Within r2SCAN+rVV10, antipolar orthorhombic (Pbca) ZrO2 with Ti on 6.25% of the cation sites (clamped to the polar phase's (001) plane at 0% biaxial strain, in its own lowest orientation, one quasi-random Zr30Ti2O64 cell) (remark: not checked against measurements) is found to have an energy relative to the polar Pca21 film of -8.9 meV per formula unit.

monoclinic (P21/c) Hf0.5Zr0.5O2 with Ge on 6.25% of the cation sites (clamped to the polar phase's (001) plane at -1% biaxial strain, in its own lowest orientation, one quasi-random Hf15Zr15Ge2O64 cell) was studied in DFT (LDA) (remark: not checked against measurements), where its energy relative to the polar Pca21 film equals -33.2 meV per formula unit.

Within DFT (LDA), the antipolar Pbca phase of HfO₂ with Mg substituted on 3.12% of the cation sites and 1.56% of the O sites vacant for charge compensation (polar-phase (001) in-plane lattice, ε∥ = +3%, this phase in its lowest-energy epitaxial orientation, single quasirandom Hf₃₁MgO₆₃ supercell) (remark: not checked against measurements) is found to have an energy relative to the polar Pca21 film of -35.4 meV per formula unit.

tetragonal (P42/nmc) HfO₂ doped with 6.25 at.% Ti (cation basis) (polar-phase (111) in-plane lattice, ε∥ = -3%, this phase in its lowest-energy epitaxial orientation, single quasirandom Hf₃₀Ti₂O₆₄ supercell) was studied in HSE06 on r2SCAN+rVV10 geometries (remark: the same calculation in r2SCAN+rVV10 missed its lab check; the tetragonal cell is distorted, and is tetragonal only on average), where its energy relative to the polar Pca21 film equals -53.2 meV per formula unit.

Pbcn-phase Hf₀.₅Zr₀.₅O₂ with Ce substituting 6.25% of the cations (polar-phase (111) in-plane lattice, ε∥ = +3%, this phase in its lowest-energy epitaxial orientation, single quasirandom Hf₁₅Zr₁₅Ce₂O₆₄ supercell) was studied in DFT (r2SCAN) (remark: not checked against measurements), where its energy relative to the polar Pca21 film equals 14.8 meV per formula unit.

Within HSE06 on r2SCAN+rVV10 geometries, HfO₂ (monoclinic, P21/c) (film constrained in plane to the (011) net of the polar phase, biaxially strained by +2%, in its own energetically favored orientation) (remark: not checked against measurements) is found to have an energy relative to the polar Pca21 film of 51.0 meV per formula unit.

polar orthorhombic (Pca21) ZrO2 with Ge on 6.25% of the cation sites (clamped to the polar phase's (111) plane at +1% biaxial strain, in its own lowest orientation, one quasi-random Zr30Ge2O64 cell) was studied in r2SCAN+rVV10 (remark: not checked against measurements), where its energy relative to the polar Pca21 film equals 0.0 meV per formula unit.

the antipolar Pbca phase of HfO₂ with Ca substituted on 3.12% of the cation sites and 1.56% of the O sites vacant for charge compensation (polar-phase (111) in-plane lattice, ε∥ = 0%, this phase in its lowest-energy epitaxial orientation, single quasirandom Hf₃₁CaO₆₃ supercell) was studied in DFT-PBEsol (remark: not checked against measurements), where its energy relative to the polar Pca21 film equals -13.9 meV per formula unit.

Within DFT (LDA), P42/nmc tetragonal HfO₂, Al on 6.25% of cation sites, compensating O vacancies on 1.56% of O sites (polar-phase (111) in-plane lattice, ε∥ = -1%, this phase in its lowest-energy epitaxial orientation, single quasirandom Hf₃₀Al₂O₆₃ supercell) (remark: the same calculation in r2SCAN+rVV10 missed its lab check; the tetragonal cell is distorted, and is tetragonal only on average) is found to have an energy relative to the polar Pca21 film of 10.8 meV per formula unit.

ZrO₂ (polar orthorhombic Pca2₁) doped with Ba on 3.12% of the cation sublattice and charge-balanced by vacancies on 1.56% of O sites (polar-phase (001) in-plane lattice, ε∥ = 0%, this phase in its lowest-energy epitaxial orientation, single quasirandom Zr₃₁BaO₆₃ supercell) was studied in DFT (r2SCAN) (remark: not checked against measurements), where its energy relative to the polar Pca21 film equals 0.0 meV per formula unit.

antipolar Hf₀.₅Zr₀.₅O₂, orthorhombic, SG 61 (Pbca) (polar-phase (001) in-plane lattice, ε∥ = +3%, this phase in its lowest-energy epitaxial orientation, single quasirandom Hf₁₆Zr₁₆O₆₄ supercell) was studied in r2SCAN+rVV10 (remark: not checked against measurements), where its energy relative to the polar Pca21 film equals -26.2 meV per formula unit.

Within DFT (LDA), ZrO₂:Gd (6.25 cat%) in the monoclinic P21/c phase with compensating V_O on 1.56% of sites (polar-phase (001) in-plane lattice, ε∥ = -2%, this phase in its lowest-energy epitaxial orientation, single quasirandom Zr₃₀Gd₂O₆₃ supercell) (remark: not checked against measurements) is found to have an energy relative to the polar Pca21 film of -4.6 meV per formula unit.

Within HSE06 on r2SCAN+rVV10 geometries, polar orthorhombic (Pca21) ZrO2 with Ca on 3.12% of the cation sites and compensating vacancies on 1.56% of the O sites (clamped to the polar phase's (111) plane at +3% biaxial strain, in its own lowest orientation, one quasi-random Zr31CaO63 cell) (remark: not checked against measurements) is found to have an energy relative to the polar Pca21 film of 0.0 meV per formula unit.

cerium-doped ZrO₂, monoclinic P21/c polymorph, 6.25% cation-site doping (polar-phase (111) in-plane lattice, ε∥ = -3%, this phase in its lowest-energy epitaxial orientation, single quasirandom Zr₃₀Ce₂O₆₄ supercell) was studied in DFT (LDA) (remark: not checked against measurements), where its energy relative to the polar Pca21 film equals 27.6 meV per formula unit.

P42/nmc tetragonal Hf₀.₅Zr₀.₅O₂, La on 6.25% of cation sites, compensating O vacancies on 1.56% of O sites (polar-phase (111) in-plane lattice, ε∥ = -2%, this phase in its lowest-energy epitaxial orientation, single quasirandom Hf₁₅Zr₁₅La₂O₆₃ supercell) was studied in DFT (r2SCAN) (remark: the same calculation in r2SCAN+rVV10 missed its lab check; the tetragonal cell is distorted, and is tetragonal only on average), where its energy relative to the polar Pca21 film equals -12.2 meV per formula unit.

Within HSE06 on r2SCAN+rVV10 geometries, ZrO₂:Mg (3.12 cat%) in the monoclinic P21/c phase with compensating V_O on 1.56% of sites (polar-phase (001) in-plane lattice, ε∥ = +2%, this phase in its lowest-energy epitaxial orientation, single quasirandom Zr₃₁MgO₆₃ supercell) (remark: not checked against measurements) is found to have an energy relative to the polar Pca21 film of -96.2 meV per formula unit.

tetragonal (P42/nmc) HfO2 with Si on 6.25% of the cation sites (clamped to the polar phase's (001) plane at -1% biaxial strain, in its own lowest orientation, one quasi-random Hf30Si2O64 cell) was studied in r2SCAN+rVV10 (remark: this method missed its lab check; the tetragonal cell is distorted, and is tetragonal only on average), where its energy relative to the polar Pca21 film equals -13.0 meV per formula unit.

polar orthorhombic (Pca21) Hf₀.₅Zr₀.₅O₂ with Ti on 6.25% of the cation sites (polar-phase (111) in-plane lattice, ε∥ = -3%, this phase in its lowest-energy epitaxial orientation, single quasirandom Hf₁₅Zr₁₅Ti₂O₆₄ supercell) was studied in r2SCAN+rVV10 (remark: not checked against measurements), where its energy relative to the polar Pca21 film equals -0.9 meV per formula unit.

Within DFT (r2SCAN), HfO₂:Ba (3.12 cat%) in the monoclinic P21/c phase with compensating V_O on 1.56% of sites (polar-phase (111) in-plane lattice, ε∥ = -1%, this phase in its lowest-energy epitaxial orientation, single quasirandom Hf₃₁BaO₆₃ supercell) (remark: not checked against measurements) is found to have an energy relative to the polar Pca21 film of 21.2 meV per formula unit.

cerium-doped HfO₂, monoclinic P21/c polymorph, 6.25% cation-site doping (polar-phase (111) in-plane lattice, ε∥ = -2%, this phase in its lowest-energy epitaxial orientation, single quasirandom Hf₃₀Ce₂O₆₄ supercell) was studied in DFT (r2SCAN) (remark: not checked against measurements; the monoclinic phase is strongly distorted), where its energy relative to the polar Pca21 film equals -1.2 meV per formula unit.

Hf₀.₅Zr₀.₅O₂ (polar orthorhombic Pca2₁) doped with Sc on 6.25% of the cation sublattice and charge-balanced by vacancies on 1.56% of O sites (polar-phase (111) in-plane lattice, ε∥ = +2%, this phase in its lowest-energy epitaxial orientation, single quasirandom Hf₁₅Zr₁₅Sc₂O₆₃ supercell) was studied in DFT-PBEsol (remark: not checked against measurements), where its energy relative to the polar Pca21 film equals 0.0 meV per formula unit.

monoclinic (P21/c) Hf0.5Zr0.5O2 with Mg on 3.12% of the cation sites and compensating vacancies on 1.56% of the O sites (clamped to the polar phase's (001) plane at 0% biaxial strain, in its own lowest orientation, one quasi-random Zr16Hf15MgO63 cell) was studied in HSE06 on r2SCAN+rVV10 geometries (remark: not checked against measurements), where its energy relative to the polar Pca21 film equals -54.3 meV per formula unit.

ZrO₂ (polar orthorhombic Pca2₁) doped with Sr on 3.12% of the cation sublattice and charge-balanced by vacancies on 1.56% of O sites (polar-phase (001) in-plane lattice, ε∥ = -1%, this phase in its lowest-energy epitaxial orientation, single quasirandom Zr₃₁SrO₆₃ supercell) was studied in r2SCAN+rVV10 (remark: not checked against measurements), where its energy relative to the polar Pca21 film equals 0.0 meV per formula unit.

Within DFT-PBEsol, P42/nmc tetragonal ZrO₂, Al on 6.25% of cation sites, compensating O vacancies on 1.56% of O sites (polar-phase (111) in-plane lattice, ε∥ = +1%, this phase in its lowest-energy epitaxial orientation, single quasirandom Zr₃₀Al₂O₆₃ supercell) (remark: the same calculation in r2SCAN+rVV10 missed its lab check) is found to have an energy relative to the polar Pca21 film of 6.4 meV per formula unit.

Hf₀.₅Zr₀.₅O₂ (polar orthorhombic Pca2₁) doped with Ca on 3.12% of the cation sublattice and charge-balanced by vacancies on 1.56% of O sites (polar-phase (111) in-plane lattice, ε∥ = 0%, this phase in its lowest-energy epitaxial orientation, single quasirandom Zr₁₆Hf₁₅CaO₆₃ supercell) was studied in DFT (LDA) (remark: not checked against measurements), where its energy relative to the polar Pca21 film equals 0.0 meV per formula unit.

the antipolar Pbca phase of ZrO₂ with Y substituted on 6.25% of the cation sites and 1.56% of the O sites vacant for charge compensation (polar-phase (001) in-plane lattice, ε∥ = 0%, this phase in its lowest-energy epitaxial orientation, single quasirandom Zr₃₀Y₂O₆₃ supercell) was studied in DFT (r2SCAN) (remark: not checked against measurements), where its energy relative to the polar Pca21 film equals -3.2 meV per formula unit.

ZrO₂ (polar orthorhombic Pca2₁) doped with Sc on 6.25% of the cation sublattice and charge-balanced by vacancies on 1.56% of O sites (polar-phase (001) in-plane lattice, ε∥ = -3%, this phase in its lowest-energy epitaxial orientation, single quasirandom Zr₃₀Sc₂O₆₃ supercell) was studied in DFT-PBEsol (remark: not checked against measurements), where its energy relative to the polar Pca21 film equals -58.6 meV per formula unit.

Within r2SCAN+rVV10, the noncentrosymmetric orthorhombic Pca2₁ polymorph of ZrO₂ (film constrained in plane to the (001) net of the polar phase, biaxially strained by -3%, in its own energetically favored orientation) (remark: not checked against measurements) is found to have an energy relative to the polar Pca21 film of -64.9 meV per formula unit.

orthorhombic antipolar ZrO₂ (space group No. 61, Pbca) containing silicon on 6.25% of its cation sites (polar-phase (001) in-plane lattice, ε∥ = -1%, this phase in its lowest-energy epitaxial orientation, single quasirandom Zr₃₀Si₂O₆₄ supercell) was studied in DFT-PBEsol (remark: not checked against measurements), where its energy relative to the polar Pca21 film equals 15.3 meV per formula unit.

Within r2SCAN+rVV10, HfO₂:Sr (3.12 cat%) in the monoclinic P21/c phase with compensating V_O on 1.56% of sites (polar-phase (111) in-plane lattice, ε∥ = +3%, this phase in its lowest-energy epitaxial orientation, single quasirandom Hf₃₁SrO₆₃ supercell) (remark: not checked against measurements) is found to have an energy relative to the polar Pca21 film of -43.4 meV per formula unit.

Within r2SCAN+rVV10, P42/nmc tetragonal Hf₀.₅Zr₀.₅O₂, Y on 6.25% of cation sites, compensating O vacancies on 1.56% of O sites (polar-phase (001) in-plane lattice, ε∥ = +2%, this phase in its lowest-energy epitaxial orientation, single quasirandom Hf₁₅Zr₁₅Y₂O₆₃ supercell) (remark: this method missed its lab check; the tetragonal cell is distorted, and is tetragonal only on average) is found to have an energy relative to the polar Pca21 film of -13.8 meV per formula unit.

Within DFT-PBEsol, P42/nmc Hf₀.₅Zr₀.₅O₂ containing 1.56% uncompensated V_O per O site (polar-phase (001) in-plane lattice, ε∥ = -2%, this phase in its lowest-energy epitaxial orientation, single quasirandom Hf₁₆Zr₁₆O₆₃ supercell) (remark: the same calculation in r2SCAN+rVV10 missed its lab check) is found to have an energy relative to the polar Pca21 film of 39.5 meV per formula unit.